Calculated properties

cubic AlF$_{3}$ [#221], point defect Ga$_\text{Al}$, 1 in 16 by LDA (remark: doubtful: it includes the strain energy of another functional's geometry) => substitution energy 4.29 eV
thortveitite-type Sc2Ge2O7 [C2/m], Co substituting for Ge, 1 in 8 by r²SCAN => substitution energy 3.32 eV
Hf5Ti2C7 [C2/m], P substituting for C (site 2 of 4), 1 in 21 by PET-OMat-S (machine-learned potential) => substitution energy 0.66 eV
manganese carbonate [P2/c, monoclinic], substitutional Ge impurity at the C site, site fraction 1/6 by GGA-PBEsol (remark: not the ground state) => substitution energy 0.96 eV
triclinic La$_{4}$InCl$_{5}$ [#2], point defect Se$_\text{Cl}$ (site 2 of 3), 1 in 20 by GGA-PBEsol => substitution energy 0.07 eV
cubic Cr$_{3}$Ge [#223], point defect W$_\text{Cr}$, 1 in 24 by MACE-MPA-0 (machine-learned potential) => substitution energy 0.67 eV
ceria (CeO2) [Fm-3m], Hf substituting for Ce, 1 in 8 by HSE (remark: doubtful: it includes the strain energy of another functional's geometry) => substitution energy 0.85 eV
Hf2MoPtSi2 [Pmc21], Ge substituting for Si (site 1 of 2), 1 in 8 by PET-OMat-S (machine-learned potential) => substitution energy 0.54 eV
monoclinic SrMnF$_{5}$ [#15], point defect Br$_\text{F}$ (site 1 of 3), 1 in 20 by r2SCAN+rVV10 (remark: not the ground state; doubtful: it includes the strain energy of another functional's geometry) => substitution energy 2.81 eV
infinite-layer SrCuO$_{2}$ [#123], point defect Ir$_\text{Sr}$, 1 in 8 by r2SCAN+D3(BJ) => substitution energy 7.83 eV
clinopyroxene MgGeO$_{3}$ [#15], point defect S$_\text{O}$ (site 2 of 3), 1 in 24 by r²SCAN => substitution energy 3.78 eV
monoclinic In$_{3}$Ga$_{2}$As$_{2}$Sb$_{3}$ [#5], point defect N$_\text{As}$ (next to 4 In), 1 in 6 by vdW-DF-cx (remark: doubtful: it includes the strain energy of another functional's geometry) => substitution energy 0.95 eV